First-principles data

When the C impurity in a Σ7 [-111](321) symmetric tilt boundary of FCC Cu (interstitial solute, 1.05×10¹⁴ atoms/cm²) is calculated with r2SCAN + Landauer transport (remark: this method missed its lab check on pure metals' clean boundaries; may not be converged), the ΔγGB (specific resistance change from the clean GB) is 0.116 fΩ m², the resistance-area product is 0.272 fΩ m², the mean probability of electron backscattering at the interface is 23.8 % and the Landauer conductance per unit area is 0.8729 ×10¹⁵ S/m².

We ran PBEsol + Landauer transport on the hcp-Ru asymmetric 70° (10 -6 -4 1)/(8 -6 -2 -9) grain boundary with H impurities (most stable arrangement found, 7.94 solute atoms per nm²) (remark: the same calculation in r2SCAN missed its lab check on pure metals' clean boundaries; the solute changed the boundary's structure; a lower structure may exist) and found that its ΔγGB (specific resistance change from the clean GB) is 0.079 fΩ m², its resistance-area product is 0.842 fΩ m², its mean reflection coefficient for electrons arriving from the (10 -6 -4 1) grain is 54.2 %, its mean reflection coefficient for electrons arriving from the (8 -6 -2 -9) grain is 59.7 % and its Landauer conductance per unit area is 0.6763 ×10¹⁵ S/m².

When Si at the Σ5 (310)[001] symmetric tilt grain boundary in fcc Ir (interstitial, 1.07 solute atoms per nm²) is calculated with LAK + Landauer transport (remark: the same calculation in r2SCAN missed its lab check on pure metals' clean boundaries; may not be converged), the ΔγGB (specific resistance change from the clean GB) is -0.017 fΩ m², the resistance-area product is 0.803 fΩ m², the mean probability of electron backscattering at the interface is 61.8 % and the Landauer conductance per unit area is 0.7695 ×10¹⁵ S/m².

We ran LAK + Landauer transport on interstitial O at an asymmetric Σ75 (3 -4 0)/(2 -11 10) GB in fcc Rh, 52.2° (site 52 of 164, sorted from most to least stable with an ML potential, 0.92 solute atoms nm⁻²) (remark: the same calculation in r2SCAN missed its lab check on pure metals' clean boundaries; the solute changed the boundary's structure) and found that its ΔγGB (specific resistance change from the clean GB) is 0.005 fΩ m², its resistance-area product is 0.408 fΩ m², its mean reflection coefficient for electrons arriving from the (3 -4 0) grain is 49.1 %, its mean reflection coefficient for electrons arriving from the (2 -11 10) grain is 48.6 % and its Landauer conductance per unit area is 1.198 ×10¹⁵ S/m².

We ran r2SCAN + Landauer transport on a symmetric Σ7 (321)[-111] tilt grain boundary in NiAl (CsCl structure) decorated with S on Al sites (segregant areal density 3.26 nm^-2) (remark: this method missed its lab check on pure metals' clean boundaries; the solute changed the boundary's structure; may not be converged) and found that its ΔγGB (specific resistance change from the clean GB) is 0.016 fΩ m², its resistance-area product is 0.756 fΩ m², its mean probability of electron backscattering at the interface is 44.1 % and its Landauer conductance per unit area is 0.5840 ×10¹⁵ S/m².

We ran LAK + Landauer transport on P at the Σ9 (221)[1-10] symmetric tilt grain boundary in bcc Mo (substituting for Mo, 3.36 solute atoms per nm²) (remark: the same calculation in r2SCAN missed its lab check on pure metals' clean boundaries; may not be converged) and found that its ΔγGB (specific resistance change from the clean GB) is 0.264 fΩ m², its resistance-area product is 1.21 fΩ m², its mean probability of electron backscattering at the interface is 58.1 % and its Landauer conductance per unit area is 0.4813 ×10¹⁵ S/m².

When Σ3 (112)[1-10] symmetric tilt grain boundary of CsCl-structured RuAl with substitutional Mn on Ru sites (segregant areal density 2.29 nm^-2) is calculated with PBEsol + Landauer transport (remark: the same calculation in r2SCAN missed its lab check on pure metals' clean boundaries; what a magnetic solute adds depends strongly on the functional; may not be converged), the ΔγGB (specific resistance change from the clean GB) is 0.291 fΩ m², the resistance-area product is 0.913 fΩ m², the mean probability of electron backscattering at the interface is 55.6 % and the Landauer conductance per unit area is 0.6082 ×10¹⁵ S/m².

When S substituting for Co at the Σ3 (112)[1-10] symmetric tilt grain boundary in fluorite CoSi2 (segregant areal density 2.89 nm^-2) is calculated with LAK + Landauer transport (remark: the same calculation in r2SCAN missed its lab check on pure metals' clean boundaries; may not be converged), the ΔγGB (specific resistance change from the clean GB) is 0.97 fΩ m², the resistance-area product is 2.77 fΩ m², the mean probability of electron backscattering at the interface is 69.1 % and the Landauer conductance per unit area is 0.2494 ×10¹⁵ S/m².